crystal, space group, theory, V/N [Å^3/atom]
ZnCo2Hf, #225, r²SCAN, 13.6
C4H24B2MgN4, #18, r2SCAN+rVV10, 7.5
V2Ti3B6, #65, r²SCAN, 9.4
PtAu2Sn2Sb2, C2/m, r²SCAN, 23.3
AlCe, #63, r²SCAN, 25.0
Pd4Mg8Y, #139, r²SCAN, 18.9
AlPt2Sc, #47, r²SCAN, 15.8
Al4Ni2LuLa, #38, r²SCAN, 18.4
AlMo5Nb6, #71, r²SCAN, 16.7
Ga3Y10Sb3, #189, r²SCAN, 27.1
AuAgBa3, #62, r²SCAN, 40.7
SnAg2BaSb2, #164, r2SCAN+rVV10, 27.6
C12H8CdN2O5, #2, r2SCAN+rVV10, 9.7
CaLa12Ni6, Im-3, r²SCAN, 29.6
SrCaMn(PO4)2, P-1, r2SCAN+U, 12.9
NiBaH6, #166, r²SCAN, 10.9